Calculated properties

Task: estimate the HSE06 ΔSCF on r2SCAN+rVV10 geometries result for a C atom (in a molecule with no bond to the surface; bonded to 3 H and C) of intact adsorbed SiMe3(OEt) on amorphous SiO2 with 4.1 OH per nm² (coverage 0.69 per nm²) (remark: its lab check passed, but had no case like this; one small patch, and a learned potential made the glass; the surface is metastable, as it has a lower form).
Answer: C 1s BE (vs. E<sub>vac</sub> of the adsorbate-free surface, one-point calibration to experiment) 290.31 eV

Task: estimate the r2SCAN ΔSCF on r2SCAN+rVV10 geometries result for a C atom (in a molecule with no bond to the surface; bonded to 3 H and C; one of 2 alike) of intact adsorbed acetylacetone (enol) on hydroxylated α-Al2O3(0001), with 15.3 bridging OH per nm² (coverage 0.73 per nm²).
Answer: C 1s BE (vs. E<sub>vac</sub> of the adsorbate-free surface, one-point calibration to experiment) 289.80 eV

Q: What does r2SCAN ΔSCF on r2SCAN+rVV10 geometries give for a C atom (bonded to 3 H and C; 3.8 Å above the adsorbate-free surface's top heavy atom) of intact adsorbed acetylacetone (enol) on Mo(110), with half a layer of O in threefold hollows (2×1) (coverage 0.89 per nm²) (remark: its lab check passed, but had no case like this; at best metastable, as a reacted form is lower; the hole is probably overscreened in this small cell)?
A: The C 1s core-level binding energy relative to E<sub>F</sub> (calibrated against one experimental peak) is 285.66 eV.

Q: What does PBEsol ΔSCF on r2SCAN+rVV10 geometries give for a C atom (bonded to 3 C, and to 2 Ru of the surface) of intact adsorbed benzaldehyde on Ru(0001) surface with a 1/4 ML p(2×2) oxygen adlayer in hcp hollow sites (adsorbate coverage of 0.99 per nm²) (remark: its lab check passed, but had no case like this; a bond of the surface opens)?
A: The C 1s core-level binding energy relative to E<sub>F</sub> (calibrated against one experimental peak) is 284.53 eV.